DFT results

the gas-phase dissociative ionization e⁻ + BiF → Bi⁺ + F + 2 e⁻ / ωB97M-V//ωB97X-D3(BJ) (remark: not checked against measurements; an atom's spin-orbit lowering may be too small) / minimum energy thermochemically required for the reaction at 0 K: 11.18 eV
Al on Hf's site in a stack of monoclinic HfO2(010) between Mo(110) electrodes, 2.9 Å from the electrode's outer plane at interface 1, at a site bonded to 1 Mo + 5 O, 9.4×10¹³ per cm² / LAK (remark: one site in one model; includes another atom's leaving its site; only its sign was checked against measurements) / change in n-type Schottky barrier height, ΔSBH_n (positive with rising EWF): -0.04 eV